We ran LDA on the tetragonal ordered Sr₁.₅Ca₀.₅Zn (110) surface (space group P4mm) (slab thickness = 10.9 Å) and found that its electron work function is 1.5 eV.
When a two-dimensional (2D) nanosheet of rhombohedral calcium diiodide (space group R3̄m) (4-layer stack) is calculated with r2SCAN+rVV10, the electron affinity is 2.8 eV.
We ran GGA-PBEsol on the trigonal AlAsInSb (112̄0) surface (space group P3m1) (slab thickness = 10.8 Å) and found that its ionization potential is 4.8 eV.
We ran DD-RSH-CAM on a neutral Te interstitial in CdHgZn2Te4 (space group Amm2) (32-atom cell) and found that its computed largest spacing between adjacent energy levels near the Fermi level is 0.869 eV and its computed energy gap between occupied and unoccupied states is 0.869 eV.
We ran GGA-PBEsol on neutral Rh on the Ti site (Rh_Ti) in tetragonal intermetallic Ti₂NbRh₃ (space group P4/mmm) (supercell of 24 atoms) and found that its density of states within about 0.4 eV of the Fermi energy is 0.855 states/eV per atom.
We ran r2SCAN+D3(BJ)-ATM on the orthorhombic magnesium orthogermanate (001) surface (space group Fddd) (slab thickness = 10.8 Å) and found that its computed VBM–CBM gap is 3.6 eV. In experiments on Mg2GeO4 (spinel, Fd-3m), the optical gap is 5.1 eV (film, spectroscopic ellipsometry).
We ran HISS+SOC on the trigonal dihafnium sulfide (112̄0) surface (space group P3̄m1) (slab thickness = 5.1 Å) (remark: doubtful: it includes the strain energy of another functional's geometry) and found that its specific surface energy is 2.0 J m⁻².
We ran HSE on triclinic Ge₆Mg₅O₁₈Pb (space group P1) (short dopant–dopant distance) and found that its shortest Pb···Pb pair distance d_min is 3.257 angstrom.
When the Ruddlesden-Popper Ba₂O₄Zr (100) surface (space group I4/mmm) (slab thickness = 8.3 Å) is calculated with WC (remark: doubtful), the computed min. direct gap is 3.557 eV.
When V3Se3S (space group Cm) is calculated with PBEsol+DMFT, the max. long-lived d moment (PM state) is 2.424 μB and the max. instantaneous d moment is 2.729 μB.
When Fe substituting for Ru in YRu4P2 (space group P42/mnm) (1 in 16) is calculated with GGA-PBEsol, the energy of substitution is 0.0 eV.
We ran HSE on a neutral native S interstitial (Sᵢ) in tetragonal barium niobium sulfide Ba₃Nb₂S₇ (space group I4/mmm) (supercell of 24 atoms) and found that its density of states within about 0.4 eV of the Fermi energy is 0.224 states/eV per atom.
We ran r²SCAN on an Al dopant on a Mn site (Al_Mn) in orthorhombic manganous fluoride (space group Pbcn) (1-in-8 replacement) (remark: doubtful: the moment doesn't fit the electron count, so bands are partly filled on this k-mesh) and found that its net μ_spin per cell is 4.966 μB and its largest local spin magnetic moment μ_spin is 4.398 μB.
When a neutral Zn vacancy (V_Zn) in tetragonal ordered Cd₀.₅Zn₀.₅O (space group I4̄2d) (supercell of 32 atoms) is calculated with GGA-PBEsol (remark: doubtful: the moment doesn't fit the electron count, so bands are partly filled on this k-mesh), the net μ_spin per cell is 1.779 μB and the largest local spin magnetic moment μ_spin is 0.251 μB.
We ran r2SCAN-L on a Se dopant on a C site (Se_C) (next to 3 Hf and 3 Ti) in trigonal C₂Hf₂NTi (space group P3m1) (1-in-8 replacement) (remark: doubtful: it includes the strain energy of another functional's geometry) and found that its energy of substitution is 1.9 eV.
When a neutral Rh-on-Al antisite in Hf3Rh2PdAl3 (space group P31m) (27-atom cell) is calculated with HSE12s, the density of states within about 0.4 eV of the Fermi energy is 0.460 states/eV per atom.
When InMnGaF6 (space group P312) is calculated with GGA-PBEsol, the bulk modulus is 37 GPa.
We ran GGA-PBEsol on triclinic Mg₃Sn₃TaZn₃Zr₂ (space group P1̄) and found that its E_form is -0.2 eV/atom.
We ran r²SCAN on cubic intermetallic MgHfNiZn (space group F4̄3m) and found that its E_form is -0.2 eV/atom.
When the orthorhombic intermetallic Ag₃CuIn (100) surface (space group Pnma) (slab thickness = 10.5 Å) is calculated with r2SCAN+D3(BJ)-ATM, the electron work function is 4.2 eV.
We ran HISS on monoclinic vanadium tin sulfide VSnS₄ (space group P2/c) and found that its largest local spin magnetic moment μ_spin is 1.101 μB.
When a thin (0001)-oriented layer of intermetallic MnPt₂Ni₉ (~12 Å thick ({111} of the parent cubic lattice)) is calculated with HSE, the electron work function is 4.4 eV.
We ran GGA-PBEsol on Ca substituting for Gd (site 2 of 3) in monoclinic Gd2O3 (space group C2/m) (1 in 12) and found that its energy of substitution is 3.2 eV.
We ran GGA-PBEsol on the hexagonal intermetallic Au₃Cu₃Ga (0001) surface (space group P6₃/m) (slab thickness = 6.7 Å) and found that its specific surface energy is 1.1 J m⁻².